{"compound": "Co2NiAl5 (1 0 0) surface", "space_group": "I4mm, no. 107", "system": "film thickness 5.9 Å", "method": "HSE06 hybrid DFT", "electronic DOS in a window of about ±0.2 eV centered on the Fermi energy [states/eV per atom]": 0.409}
{"compound": "MnRh2In", "space_group": "P4/mmm, no. 123", "system": "neutral antisite rhodium on the indium sublattice (RhIn), -1% biaxial (001) strain, 32-atom supercell, elemental reference states", "method": "SOGGA11", "remark": "doubtful: it includes the strain energy of another functional's geometry", "defect formation enthalpy ΔH_f [eV]": 1.19}
{"compound": "Ba2S", "space_group": "P4/nmm, no. 129", "system": "substitutional selenium on the sulfur site (SeS), 1 out of 8", "method": "r2SCAN meta-GGA", "electronic DOS in a window of about ±0.4 eV centered on the Fermi energy [states/eV per atom]": 0.766}
{"compound": "Hf2Au3Cu", "space_group": "P4mm, no. 99", "method": "PET-MAD-S 1.6 (machine-learned potential)", "K_0 [GPa]": 146}